{"formula": "Co1 Fe5 Pd1 Pt3", "sg": "Pmm2, No. 25", "xc": "PBEsol+DMFT", "largest long-lived d-shell local moment in the paramagnetic state [Bohr magnetons]": 2.735, "highest instantaneous on-site magnetic moment of the d electrons [Bohr magnetons]": 2.903}
{"formula": "Cl2 Hg1 Sb2 Se2", "sg": "C2/m, No. 12", "xc": "DFT-PBEsol", "remark": "doubtful", "average high-frequency dielectric constant": 11.55, "long-wavelength index of refraction (isotropic average)": 3.398}
{"formula": "Ba2 Mg1 O6 Ru1", "sg": "Fm3̄m, No. 225", "case": "Zn-on-Mg substitution (Zn_{Mg}), 1 in 4", "xc": "DFT-r2SCAN", "remark": "not the ground state", "density of states within about 0.4 eV of the Fermi energy [states/eV per atom]": 0.333, "spin polarization around the Fermi energy [%]": 96.34, "total spin moment per cell [Bohr magnetons]": 8, "largest atomic spin magnetic moment [Bohr magnetons]": 1.190}
{"formula": "Au1 Ba1 Mg1", "sg": "P6̄m2, No. 187", "case": "neutral Au antisite on the Mg site (Au_{Mg}), 24-atom cell", "xc": "DFT-PBEsol", "density of states within about 0.4 eV of the Fermi energy [states/eV per atom]": 0.684}
{"formula": "CuAlF6", "sg": "R-3", "case": "(11-20) surface, 4.8 Å film", "xc": "DFT-PBEsol", "IP [eV]": 9.85}
{"formula": "Ca6 Li2 N3 Na1 Se3", "sg": "C2/m, No. 12", "xc": "DFT-PBEsol", "remark": "doubtful: it relaxed to a cell whose proportions differ from the given one's by over 8%", "average electron effective mass [mₑ]": 0.35}
{"formula": "PdNi4AlP", "sg": "P4/mmm", "case": "Cu substituting for Pd, 1 in 4", "xc": "DFT-HSE06", "density of states within about 0.4 eV of the Fermi energy [states/eV per atom]": 0.198}
{"formula": "Al1 Ga2(001) surface", "sg": "P4/mmm, No. 123", "case": "6.1 Å film", "xc": "DFT-r2SCAN", "surface formation energy [J/m2]": 0.67}
{"formula": "Nb1 Ru3 Ta1", "sg": "Cmcm, No. 63", "xc": "DFT (LDA)", "remark": "doubtful: it includes the strain energy of another functional's geometry", "energy of mixing ΔE_mix (reference states: Ta₂Ru₃ and Nb₂Ru₃, both in space group I4/mmm) [meV per atom]": 0.630}
{"formula": "Cd1 Mg2 S5 Zn2(100) surface", "sg": "I4̄m2, No. 119", "case": "3.9 Å film", "xc": "N12", "IP [eV]": 5.95}
{"formula": "Co7 Fe1 Ni4", "sg": "Cm, No. 8", "case": "Cu-on-Ni substitution (Cu_{Ni}) (next to 3 Co, 2 Fe and 7 Ni), 1 in 12", "xc": "DFT-r2SCAN", "substitutional energy [eV]": 0.38}
{"formula": "Ga2 In3 N8 Sc3", "sg": "Pm, No. 6", "xc": "DFT-r2SCAN", "cell parameter a [Å]": 5.924, "unit cell dimension b [Å]": 3.445, "c-axis lattice parameter [Å]": 11.03}
{"formula": "Ca3CuN2O", "sg": "P4/mmm", "case": "(110) surface, 4.9 Å film", "xc": "r²SCAN+rVV10", "work function [eV]": 3.28}
{"formula": "Co5 Ni6 Pd1", "sg": "Cmmm, No. 65", "case": "neutral Co monovacancy (V_{Co}) (site 1 of 3), 36-atom cell, from the pure elements", "xc": "BEEF-vdW", "remark": "doubtful: it includes the strain energy of another functional's geometry", "E_f [eV]": 1.53}
{"formula": "C5 Ta2 Ti4", "sg": "C2/m, No. 12", "xc": "DFT-PBEsol", "cell volume per atom [Å^3/atom]": 11.2}
{"formula": "Ni4 Sn2 Y1 Zn1(112̄0) surface", "sg": "R3̄m, No. 166", "case": "4.2 Å film", "xc": "DFT-PBEsol", "work function [eV]": 4.33}
{"formula": "Al2PAs", "sg": "I-42d", "case": "(110) surface, 3.9 Å film", "xc": "r²SCAN+D3(BJ)-ATM", "EA [eV]": 3.63}
{"formula": "AlSiO3", "case": "(10-10) film, about 8 Å thick (on the ordered crystal's own axes), with Se for the outermost O", "xc": "DFT-PBEsol", "IP [eV]": 4.94}
{"formula": "Ge1 Ru4 Sn1 Zn2", "sg": "P4/mmm, No. 123", "case": "Mg-on-Sn substitution (Mg_{Sn}), 1 in 4", "xc": "DFT-r2SCAN", "density of states within about 0.4 eV of the Fermi energy [states/eV per atom]": 0.929}
{"formula": "Al3 Ca2 Rh1", "sg": "R3̄m, No. 166", "case": "neutral Rh antisite on the Al site (Rh_{Al}), 24-atom cell", "xc": "BLYP", "density of states within about 0.4 eV of the Fermi energy [states/eV per atom]": 0.564}
{"formula": "Ge6 Hf4 Ru7", "sg": "Im3̄m, No. 229", "xc": "r²SCAN+SOC", "density of states within about 0.4 eV of the Fermi energy [states/eV per atom]": 0.466}
{"formula": "B2 Ga3 P3 Sb2", "sg": "R3m, No. 160", "xc": "vdW-DF2", "remark": "doubtful: it includes the strain energy of another functional's geometry", "formation energy per atom [eV per atom]": 0.11}
{"formula": "As2 Ge1 Zn1", "sg": "P4̄m2, No. 115", "case": "Sn-on-Ge substitution (Sn_{Ge}), 1 in 8", "xc": "DFT-HSE06", "substitutional energy [eV]": -0.19}
{"formula": "IrCo5Al6", "sg": "Cmmm", "case": "(010) surface, 18.2 Å film", "xc": "DFT-HSE06", "density of states within about 0.2 eV of the Fermi energy [states/eV per atom]": 0.216}